Simulation summary

According to DD-PBE0 on HSE06 geometries, a pair made of a strontium substitutional on hafnium and a carbon substitutional on oxygen in HfZrO₄ (HZO) (Pc) (polar orthorhombic phase, Hf and Zr in alternate (001) planes, charge +1, spin 1/2, on the O site with 2 Hf and 2 Zr at a mean 2.19 Å, about C1 symmetry, nucleus: Zr with 6 O at 2.03 to 2.31 Å and 1 C at 2.28 Å, 2.28 Å from the atom with the most spin) (remark: this charge is never the stable one) has a quadrupole coupling eQVzz/h of ⁹¹Zr of 63.9 MHz and a net spin on the atom (in its Voronoi cell) of 0.094 electrons.
According to r²SCAN on HSE06 geometries, a pair made of an yttrium substitutional on zirconium and a chlorine substitutional on oxygen in baddeleyite (zirconium dioxide) (charge -1, spin 1/2, on the O site with 3 Zr at a mean 2.09 Å, about C1 symmetry, nucleus: Zr with 6 O at 2.09 to 2.29 Å and 1 Cl at 2.46 Å, with the most spin) (remark: not checked against measurements) has a quadrupole coupling eQVzz/h of ⁹¹Zr of -26.5 MHz.